Simulation summary

Si(001) surface with a 2×1 surface unit cell and H termination, reaction SnCl4(g) + H* → SnCl3* + HCl(g) (exchange with a surface group; the two bonds swap partners) at a surface Si atom, periodic surface cell, 2.36 nm² by ωB97M-V//r²SCAN+rVV10 (remark: not checked against measurements; a higher saddle may lie on the way; other bonds change too) → activation energy from the adsorbed state 1.34 eV, ETS relative to separated reactants 0.86 eV, backward barrier from the adsorbed products 1.51 eV, energetic span of the reaction path, desorption included (largest rise from any state to a later one) 1.34 eV